Task: estimate the transition-state theory on optB88-vdW//r²SCAN+rVV10 (no better than guessing on published processes) result for the initial uptake of SiH2I2 after the inhibitor (dimethylamino)trimethylsilane (100 Pa; a layer with a one-molecule gap in each cell wherever it stays) on bare W(110) versus amorphous Si3N4 with 4.3 NH2 and 4.3 NH per nm² (precursor at 10 Pa) (remark: r2SCAN+rVV10 missed its lab check on sticking probabilities; first steps on ideal surfaces, not a film's selectivity; one patch of a glass that a learned potential made; the slab has a lower form; this approach missed its lab check on selectivity; uptake on W(110) may be too high).
Answer: log10 of the uptake rate ratio of W(110) to Si3N4 at 250 °C 1.0, log10 of the uptake rate ratio of W(110) to Si3N4 at 400 °C 2.1 and log10 of the uptake rate ratio of W(110) to Si3N4 at 550 °C 2.7